- YPSe₂S₂ (space group P1̄, no. 2): DFT-HSE06 computed minimum vertical gap between the valence and conduction bands 2.72 eV, computed energy gap including spin-orbit interaction 2.59 eV
- MnMoP (space group P2₁/m, no. 11): DFT-r2SCAN number of 4d electrons per molybdenum atom in filled states 5.5, band center ε_4d − E_F of occupied Mo states -3.17 eV, number of 3d electrons per manganese atom in filled states 5.9, band center ε_3d − E_F of occupied Mn states -2.62 eV, number of 3p electrons per phosphorus atom in filled states 3.6, band center ε_3p − E_F of occupied P states -5.74 eV
- C₂₀H₁₈N₄O₄ (space group P1̄, no. 2): r2SCAN+rVV10 formation enthalpy -0.19 eV per atom
- MoMnNi6 (space group P4/mmm): DFT-r2SCAN average Bader volume of Mo 12.7 Å3, average Bader volume of Mn 10.3 Å3, average Bader volume of Ni 11.4 Å3
- Co₂BaF₆ (space group P3̄1m, no. 162): r2SCAN+U modulus of elasticity in shear 21.0 GPa, Young's modulus E 57.3 GPa, Poisson's ratio σ 0.36, mass per unit volume 4.33 g/cm³, B 68.6 GPa, universal anisotropy index A^U 1.6
- V₆Mg₂Cu₈BaO₂₆ (space group Pm, no. 6): r2SCAN shifted to the HSE06 gap refractive index n (λ → ∞) 2.09, high-frequency relative permittivity 4.37, real refractive index (589 nm) 2.17, long-wavelength birefringence 0.117, 589 nm birefringence 0.123, Abbe no. 17
- Co₂La₃ (space group R3̄c, no. 167): DFT-r2SCAN L* 82, a* coordinate in CIELAB color space -2, color parameter b* 0.00, colour coordinate C* (CIELAB) 2
- SnThCs₂Te₄ (space group P2/m, no. 10): r2SCAN+rVV10 hull distance 4 meV atom⁻¹, cohesive energy of the solid 3.85 eV per atom, mass per unit volume 5.67 g/cm³, E_form (SOC) -1.169 eV per atom
- BaZnSe₂O₆ (space group P2₁/c, no. 14): DFT-HSE06 computed minimum vertical gap between the valence and conduction bands 5.34 eV, computed energy gap including spin-orbit interaction 5.24 eV [measured: BaZnSe2O6 (phase not stated): optical gap 3.8 eV (monoclinic)]
- PdNiCo (space group I4mm, no. 107): DFT-r2SCAN formation enthalpy 0.04 eV per atom
- YCeS₂F₂ (space group P4mm, no. 99): DFT-r2SCAN volume-normalised absorption cross-section of a small spherical particle in water over 400–700 nm 1.2 μm²/μm³, volume-normalised absorption cross-section of a small spherical particle in water over 700–1350 nm 0.43 μm²/μm³
- Rb₃PO₃S (space group R3c, no. 161): r2SCAN shifted to the HSE06 gap refractive index n (λ → ∞) 1.65, high-frequency relative permittivity 2.72, real refractive index (589 nm) 1.67, long-wavelength birefringence 0.055, 589 nm birefringence 0.061, Abbe no. 39
- Co₂MgCl₆ (space group C2/m, no. 12): r2SCAN+U+rVV10 absolute value of the nuclear quadrupole coupling constant of cobalt 6.92 MHz, highest Co NQR frequency 1.48 MHz
- YTaC2 (space group Pnma): DFT-HSE06 computed E_g 0.00 eV
- Ba₃Na₃Sb₂As (space group P6̄2m, no. 189): r2SCAN+rVV10 shifted to the HSE06 gap index of refraction at 589 nm for light polarized perpendicular to the c-axis 3.73, n_c(589 nm) 3.32
- NaFe2F6 (space group P42nm): r2SCAN+U shifted to the HSE06 gap refractive index n (λ → ∞) 1.53, high-frequency relative permittivity 2.35, real refractive index (589 nm) 1.56, long-wavelength birefringence 0.014, 589 nm birefringence 0.014, photon energy hν at the 1 per micron onset of direct absorption 3.87 eV